Calculated properties

Compound & Space group & System & Functional & Remark & Result & measured \\
\hline
Li$_{7}$O$_{6}$Ta & R3 & sulfur incorporated on the oxygen sublattice (6-fold site), 1 in 24 & MACE-MPA-0 (machine-learned potential) & - & energy of substitution 3.78 eV & - \\
V4AuCuC2 & P-6m2 & Pt substituting for Cu, 1 in 4 & PBEsol & - & energy of substitution -1.67 eV & - \\
MoPdTi$_{2}$ & Fm$\bar{3}$m & neutral interstitial nitrogen, 32-atom cell & r2SCAN & - & largest displacement magnitude among host-lattice atoms 0.442 Å & - \\
Pd$_{4}$Ti (001) & I4/m & 5.8 Å film & mBEEF & - & DOS near E$_{F}$ (about ±0.2 eV) 0.605 states/eV per atom & - \\
Nb$_{2}$Ru (10$\bar{1}$0) & P$\bar{3}$m1 & 11.7 Å film & r2SCAN & - & specific surface energy 2.74 J/m^2 & - \\
InMg$_{2}$Rh$_{4}$Ti & P4/mmm & - & PBEsol & - & DOS near E$_{F}$ (about ±0.4 eV) 0.281 states/eV per atom & - \\
Al$_{4}$NiRh$_{2}$ (11$\bar{2}$0) & R$\bar{3}$m & 10.3 Å film & PET-OMat-S (machine-learned potential) & - & specific surface energy 1.58 J/m^2 & - \\
CdZn3O4 & Pm & neutral Zn vacancy (site 2 of 6), 32-atom cell & r2SCAN & doubtful: the moment doesn't fit the electron count, so bands are partly filled on this k-mesh & net magnetic moment of the simulation cell (spin only) 1.773 Bohr magnetons; largest local magnetic moment (spin contribution) 0.397 Bohr magnetons & - \\
TaMnFeSn & F-43m & neutral Mn vacancy, 32-atom cell & r²SCAN+rVV10 & doubtful: the moment doesn't fit the electron count, so bands are partly filled on this k-mesh & net magnetic moment of the simulation cell (spin only) 30.56 Bohr magnetons; largest local magnetic moment (spin contribution) 3.025 Bohr magnetons & - \\
CrSbSe (001) & P2$_{1}$3 & 6.3 Å film & PBEsol & - & specific surface energy 0.64 J/m^2 & - \\
Se$_{2}$Zr & P6$_{3}$/mmc & - & GW (G0W0 from r²SCAN) & - & theoretical max. energy gap near E$_{F}$ 0.451 eV; theoretical gap between the highest occupied and lowest unoccupied levels 0.451 eV & Se2Zr (P-3m1): band gap 1.2 eV \\
PtNi3 & R-3m & (10-10) surface, 5.3 Å film & MEAM (force field) & - & specific surface energy 1.74 J/m^2 & - \\
KTiPSe₅ & P-1 & neutral K self-interstitial (Kᵢ), 32-atom host supercell, chemical potentials taken from the elemental phases & r2SCAN & - & defect formation enthalpy ΔH$_{f}$ -1.69 eV & - \\
C-type La$_{2}$O$_{3}$ & - & strontium incorporated on the lanthanum sublattice (site 1 of 2), 1 in 16 & PBEsol & - & energy of substitution 3.75 eV & - \\
HfNi$_{2}$Si$_{2}$ & P4/nmm & neutral hafnium-site vacancy, 40-atom cell & r2SCAN & - & mean outward relaxation of the nearest neighbours around the defect -0.002 Å; largest displacement magnitude among host-lattice atoms 0.050 Å & - \\
Fe$_{2}$O$_{3}$ (0001) & R$\bar{3}$c & 6.6 Å film & PBEsol & - & net spin moment 0.93 Bohr magnetons per atom & - \\
CaGeMg (001) & Pnma & 16.6 Å film & PBEsol & - & electron affinity 2.53 eV & - \\
Al$_{2}$As$_{2}$Sr & P6$_{3}$/mmc & - & r2SCAN & - & conduction-band effective mass 0.32 m_e & - \\
CuAgPbTe3 & P1 & - & HSE06 & doubtful: it includes the strain energy of another functional's geometry & E$_{mix}$ (ref. Cu$_{2}$PbTe$_{3}$ and Ag$_{2}$PbTe$_{3}$, both Imm2) -1.007 meV/atom & - \\
V2Sn2S3Se5 & - & neutral Se vacancy (site 1 of 5) in a sheet, 36-atom cell & r2SCAN & - & height difference Δz between the highest and lowest atoms 3.343 Å; mean outward relaxation of the nearest neighbours around the defect 0.237 Å; largest displacement magnitude among host-lattice atoms 0.347 Å & - \\
Ga$_{2}$O$_{4}$Sr & I$\bar{4}$2d & - & M11-L & - & theoretical max. energy gap near E$_{F}$ 3.409 eV; theoretical gap between the highest occupied and lowest unoccupied levels 3.409 eV & Ga2O4Sr (phase not stated): optical gap 4.7 eV (optical absorption) \\
Co$_{5}$Cu$_{2}$ (100) & Immm & 3.7 Å film & PBEsol & - & theoretical bandgap energy 0.00 eV & - \\
Ti3VGe4Si4 & C2 & neutral Ge vacancy (next to 3 Ge, 2 Si, 2 Ti and 3 V), 36-atom cell & SOGGA11 & - & DOS near E$_{F}$ (about ±0.4 eV) 0.452 states/eV per atom & - \\
Cu$_{2}$PdSc$_{2}$ & I4/mmm & - & LDA & - & DOS near E$_{F}$ (about ±0.2 eV) 0.458 states/eV per atom & - \\
Ir$_{3}$Rh & - & film, in (0001) orientation,, about 11 Å thick, with Co for the outermost Ir & PBEsol & - & theoretical bandgap energy 0.00 eV & - \\
IrSi & P21/c & (010) surface, 15.9 Å film & SevenNet-l3i5 (machine-learned potential) & - & specific surface energy 1.33 J/m^2 & - \\
Al$_{4}$NiRh$_{5}$ & P4/mmm & - & PBEsol & - & net spin moment 0.14 Bohr magnetons per atom & - \\
CuFe$_{2}$Pd$_{6}$ & Fmmm & - & r2SCAN & - & lowest Γ-point phonon frequency excluding acoustic modes (imaginary reported as negative) 106.2 cm-1 & - \\
F$_{4}$Ir & Fdd2 & - & LDA & - & theoretical bandgap energy 0.00 eV & - \\
FeCo5Pt6 & P4/mmm & Mn substituting for Co (site 2 of 3), 20% Mn & r2SCAN & - & DOS near E$_{F}$ (about ±0.4 eV) 0.712 states/eV per atom; electron spin polarization in an energy window around E$_{F}$ -55.54 %; net magnetic moment of the simulation cell (spin only) 17.44 Bohr magnetons; largest local magnetic moment (spin contribution) 3.912 Bohr magnetons & - \\
MgBi4O8 & P1 & - & optB86b-vdW & - & theoretical max. energy gap near E$_{F}$ 1.158 eV; theoretical gap between the highest occupied and lowest unoccupied levels 0.783 eV & - \\
Cu$_{7}$Rh$_{3}$ (110) & C2/m & 14.1 Å film & HSEsol & - & DOS near E$_{F}$ (about ±0.2 eV) 0.472 states/eV per atom & - \\